Simulation summary

## ZrN (Fm-3m), randomly placed C atoms on N sites, 2.9 per 100 lattice sites, or 6% of the N sites
PBEsol results
typical nearest-neighbour C–C separation: 4.86 Å
typical interatomic distance from carbon to the closest nitrogen atom: 3.22 Å
typical interatomic distance from carbon to the closest zirconium atom: 2.27 Å
typical nearest-neighbour N–N separation: 3.21 Å
typical interatomic distance from nitrogen to the closest zirconium atom: 2.27 Å
typical nearest-neighbour Zr–Zr separation: 3.21 Å

## gas-phase DEA reaction SnF<sub>3</sub>I + e⁻ → SnF<sub>3</sub> + I⁻
ωB97M-V//ωB97X-D3(BJ) results
remark: not checked against measurements
thermodynamic threshold (T = 0 K): -0.54 eV